Q: What does binary-encounter-Bethe (BEB) theory on Hartree-Fock orbitals with an ωB97M-V threshold give for gaseous SbCl2(SH) (name: dichloro(sulfanyl)antimony) (remark: not checked against measurements)?
A: The total electron-impact ionization cross section at 12 eV is 0.505 Å², the total electron-impact ionization cross section at 15 eV is 2.30 Å², the total electron-impact ionization cross section at 20 eV is 5.89 Å², the total electron-impact ionization cross section at 30 eV is 10.4 Å², the total electron-impact ionization cross section at 50 eV is 13.6 Å² and the total electron-impact ionization cross section at 70 eV is 14.0 Å².

Q: What does RPA@PBEsol//r2SCAN+rVV10 give for SiH2Cl2 adsorbed on OH-terminated amorphous Al2O3 (7.2 OH nm⁻²) (not dissociated, surface concentration 0.90E14 cm-2) (remark: not checked against measurements; one small patch, and a learned potential made the glass; the surface is metastable, as it has a lower form; a bond of the surface opens)?
A: The adsorption energy (negative if bound) is -0.77 eV.

Q: What does harmonic transition-state theory on r2SCAN+rVV10//rev-vdW-DF2 give for the elementary step SiH3N(CH3)2* → N(CH3)2* + SiH3* on Si-terminated PtSi(011) (b < a < c setting) (remark: the same calculation in rev-vdW-DF2 missed its lab check on barriers)?
A: The log10(k_f/s⁻¹) at 200 °C is 7.8, the log10(k_f/s⁻¹) at 300 °C is 8.6, the log10(k_f/s⁻¹) at 400 °C is 9.2, the log10 of the backward rate constant in site⁻¹ s⁻¹ at 300 °C and unit coverages is -0.6 and the log10 of the reactive sticking coefficient at 300 °C is 0.0.

Q: What does transition-state theory with Eckart tunneling on ωB97M-V//ωB97X-D3(BJ) give for the gas-phase insertion Si(CH3)3(N(CH3)2) + SiF2 → CH3N(CH3)Si(CH3)2SiF2CH3 (remark: this method missed its lab check on rates; may be far slower at low pressure)?
A: The log10 of the high-pressure-limit rate constant (cm³ molecule⁻¹ s⁻¹) at 100 °C is -33.8, the log10 of the high-pressure-limit rate constant (cm³ molecule⁻¹ s⁻¹) at 200 °C is -30.0, the log10 of the high-pressure-limit rate constant (cm³ molecule⁻¹ s⁻¹) at 300 °C is -27.6 and the log10 of the high-pressure-limit rate constant (cm³ molecule⁻¹ s⁻¹) at 400 °C is -25.8.

Q: What does HSE06 on r2SCAN geometries give for an O atom (bonded to 2 In and 1 Zn; 3.00 Å from the defect) at interstitial H (charge -1; as a hydroxyl; nearest metals Zn at 2.4 Å, Zn at 2.4 Å, Zn at 2.5 Å, In at 2.7 Å and Ga at 2.8 Å) in amorphous-phase InGaZnO4 (remark: such values missed their lab check; a learned potential made the glass; metals trap two of the electrons, and in HSE06 such forms are almost never as stable as charge +1; includes a lasting rearrangement of the glass)?
A: The electric quadrupole coupling constant C_Q of the O-17 nucleus is 5.11 MHz.

Task: estimate the LAK on r2SCAN geometries result for a Ga atom (neighbours O at 1.83, 1.86, 1.86 and 1.89 Å; nearest metal Zn at 2.91 Å; 5.05 Å from the defect) at an O vacancy (charge +1; the missing O was bonded to 4 Zn; nearest metals Zn at 1.8 Å, Zn at 2.3 Å, Zn at 2.5 Å, Zn at 2.7 Å and Zn at 3.1 Å) in amorphous Ga-Zn oxide (Ga:Zn = 1:5) (remark: a learned potential made the glass; it may ionize in a larger cell; this form is never the stable one in HSE06).
Answer: s-orbital spin population in the atom's PAW sphere 0.004 electrons, p-projected spin density integrated over the atomic PAW sphere 0.004 electrons and n_d↑ − n_d↓ in the atom's PAW sphere 0.001 electrons

Q: What does ωB97M-V//ωB97X-D3(BJ) give for gaseous W(PF3) (name: (trifluorophosphine)tungsten) (remark: the singlet is spin-contaminated, so the true gap may differ much; a ground state's spin is unsure)?
A: The quintet-to-singlet electronic energy change is 0.23 eV.

Q: What does HSE06 ΔSCF on r2SCAN+rVV10 geometries give for a surface N atom (bonded to 2 H and Si, and to Si of the adsorbate; donating an H bond to N; 0.1 Å below the adsorbate-free surface's top heavy atom) beside intact adsorbed SiHCl3 on Si(100)-(2×1), with one NH2 and one H on each dimer, and every NH2 on the same side of the row (coverage 0.85 per nm²) (remark: its lab check passed, but had no case like this)?
A: The binding energy E_b of the nitrogen 1s level with respect to the vacuum level of the surface without adsorbates (calibrated to one measured line) is 403.37 eV.

Q: What does LAK on r2SCAN geometries give for an In atom (bonded to 5 O; 3.23 Å from the defect) at interstitial H (charge +1; as a hydroxyl; nearest metals In at 2.9 Å, In at 2.9 Å, In at 2.9 Å, In at 3.1 Å and In at 3.1 Å) in amorphous In2O3 (remark: such values missed their lab check, which had only other elements; a learned potential made the glass)?
A: The QCC C_Q for In-115 is -115 MHz.

Task: estimate the rev-vdW-DF2//r2SCAN+rVV10 result for the reaction Hf(NMe2)4 → C8H23HfN4* + H* (by C-H scission; Hf(NMe2)4 = tetrakis(dimethylamido)hafnium) at a full inhibitor layer of thiophene (bound by thiophene → C4H3S* + ½ H2; 4.7 per nm²), less one molecule per cell, on bare copper(111) (surface cell area 1.48 nm²) (remark: not checked against measurements; a product has no bond to the surface, and might desorb).
Answer: energy change of reaction from isolated reactants to adsorbed products 0.19 eV

Task: estimate the r2SCAN on r2SCAN+rVV10 geometries result for one HF molecule in methyl-terminated OSG (SiCOH) with Me/Si ≈ 0.67 (Si27C18O45H54 cell) (remark: not checked against measurements; the glass is a bond-switching model; in some cells what the saddle joins is unconfirmed, or a lower path may be missing, or the top is approximate, as no saddle converged, or the gas only turns or shifts at the saddle, or one of the path's saddles is unconfirmed, so the barrier may be too low).
Answer: gas permeation barrier, taken as the maximum insertion energy along the easiest path through the glass with respect to the free gas (median of 5 supercells) -0.11 eV and energy barrier for diffusion along the easiest path through the glass (highest point minus lowest-energy site, median of 5 supercells) 0.35 eV

Q: What does r2SCAN give for Mg-doped layered hexagonal ZnO (33.3% of cation sites, layers held flat) (film constrained in plane to the (0001) net of the wurtzite phase, equibiaxial strain 0%, alloy modeled by one Zn32Mg16O48 SQS) (remark: not checked against measurements)?
A: The total energy difference with respect to the wurtzite-phase film is 204.1 meV per formula unit.

Task: estimate the r2SCAN+rVV10 result for WSe2 (space group P63/mmc) (2H polytype, in tension along [0001], other stresses relaxed).
Answer: volume strain ε_V in tension at ε = 1% 0.9 %, volume strain ε_V in tension at ε = 2.5% 2.3 %, volume strain ε_V in tension at ε = 5% 4.7 %, volume strain ε_V in tension at ε = 7.5% 7.2 %, volume strain ε_V in tension at ε = 8.8% 8.4 % and volume strain ε_V in tension at ε = 9.4% 9.0 %

Task: estimate the HSE06 result for GaS (monolayer, freestanding) with O2 in place of one sulfur atom (remark: such sites, shapes and spins missed their lab check).
Answer: total spin magnetization for charge state 0 0.0 μB, total spin magnetization for charge state -1 1 μB and total spin magnetization for charge state -2 0.0 μB

Q: What does r2SCAN+rVV10 give for the reaction Al-N + HF → Al-F + H-N of one molecule with one Al-N bond in vitreous AlN (at one 1.86 Å bond picked as typical, with the attacked Al bonded to 4 N, and the leaving N to 4 Al at angles of 84°, 112° and 136° to the bond, in the product) (remark: a learned potential made the glass; other bonds change too; the molecule falls apart with no barrier; the attacked bond doesn't fully break)?
A: The distance of the departing nitrogen atom from the attacked aluminum atom is 1.88 Å, the Al(attacked)–F(molecule) distance is 1.83 Å, the distance d(F–H) between the molecule's F and the H being transferred is 1.94 Å and the leaving N–transferred H separation is 1.03 Å.

Task: estimate the RPBE result for Ni2In3 (space group P-3m1) (remark: not checked against measurements).
Answer: ρ₀λ product along a (constant mean free path approximation) 13.4 ×10⁻¹⁶ Ω m², ρλ along the c axis at constant λ 20.4 ×10⁻¹⁶ Ω m² and directionally averaged resistivity–mean free path product, constant-λ approximation 15.1 ×10⁻¹⁶ Ω m²

Task: estimate the HSE06 on r2SCAN+rVV10 geometries result for HfO2 in the tetragonal P42/nmc structure with Sr replacing 6.25% of the cations, charge-balanced by vacancies on 3.12% of the O sites (cell and ions relaxed to zero stress, single Hf30Sr2O62 SQS cell) (remark: the same calculation in r2SCAN+rVV10 missed its lab check; the tetragonal cell is distorted, and is tetragonal only on average).
Answer: ΔE relative to the polar Pca2_1 phase -18.3 meV per formula unit

Task: estimate the rev-vdW-DF2 result for the band of the O-H stretch of hydrogen-bonded OH bonded to Si (the higher in wavenumber of 2 such; one mode per cell) at the reacting site before the step O-H* + SiMe3(NMe2) → O-SiMe2(NMe2)* + CH4 on amorphous SiO2 with 4.1 OH per nm² (1.5 nm² cell) (remark: not checked against measurements; one small patch, and a learned potential made the glass).
Answer: surface-normal component of the infrared intensity per cell 11 km/mol

Task: estimate the r2SCAN+rVV10 result for the reaction Hf(NMe2)4 → C8H23HfN4* + H* (by C-H scission; Hf(NMe2)4 = tetrakis(dimethylamido)hafnium) at a full inhibitor layer of trimethoxy(propyl)silane (bound by Si(nPr)(OMe)3 → SiC5H13O2* + CH2O* + ½ H2; 2.0 per nm²), less one molecule per cell, on bare molybdenum(110) (surface cell area 1.54 nm²).
Answer: transition-state C–H distance (reacting atoms) 1.45 Å, transition-state H–Mo distance (reacting atoms) 1.87 Å and transition-state C–Mo distance (reacting atoms) 2.48 Å

Q: What does r2SCAN give for an In atom (bonded to 6 O; 2.51 Å from the defect) at interstitial H (charge -1; as a hydroxyl; nearest metals Zn at 2.4 Å, Zn at 2.5 Å, In at 2.5 Å, In at 2.6 Å and In at 2.7 Å) in amorphous In-Zn-O with In:Zn = 1:1 (remark: such values missed their lab check, which had only other elements; a learned potential made the glass; it may ionize in a larger cell; metals trap two of the electrons, and in HSE06 such forms are almost never as stable as charge +1; includes a lasting rearrangement of the glass)?
A: The QCC C_Q for In-115 is 203 MHz and the quadrupolar asymmetry parameter η_Q is 0.19.

Q: What does a collision-limit estimate on ωB97M-V//PBE0-D3(BJ) give for the gas-phase reaction Fe(thd)3 → Fe(thd)2 + thd (thd: 2,2,6,6-tetramethyl-3,5-heptanedionato) (remark: not checked against measurements; a ground state's spin is unsure)?
A: The log10 of the upper-bound first-order rate constant (s⁻¹) in the high-pressure limit at 200 °C is -4.9, the log10 of the upper-bound first-order rate constant (s⁻¹) in the high-pressure limit at 300 °C is -0.2 and the log10 of the upper-bound first-order rate constant (s⁻¹) in the high-pressure limit at 400 °C is 3.1.

Task: estimate the r2SCAN ΔSCF result for an O atom (neighbours In at 2.10 Å (which has 5 O), Zn at 2.14 Å (4 O), In at 2.16 Å (5 O), In at 2.20 Å (6 O); 2.87 Å from the defect) at an O vacancy holding one H (charge +1; as H on metal; the missing O was bonded to 2 In and 2 Zn; nearest metals In at 2.1 Å, Zn at 2.2 Å, In at 2.5 Å, Zn at 2.7 Å and Zn at 2.7 Å) in amorphous In-Zn-O with In:Zn = 1:3 (remark: not checked against measurements; a learned potential made the glass; without the cell's charged background, about 0.2 eV higher per unit of positive charge).
Answer: oxygen 1s core-level binding energy minus its mean value in the film without defects 0.18 eV

Q: What does r2SCAN + Boltzmann transport with electron-phonon scattering give for Li2AgPb (space group F-43m) (remark: this method missed its lab check on Hall coefficients for a constant mean free path)?
A: The low-field ordinary Hall constant at 295 K (positive if hole-like) is 2.50 ×10⁻¹⁰ m³/C and the phonon-limited Hall mobility μ_H at 295 K is 20 cm2/V·s.

Q: What does ωB97M-V//ωB97X-D3(BJ) give for gaseous BClI2 (name: chlorodiiodoborane)?
A: The vertical ionization energy is 9.56 eV.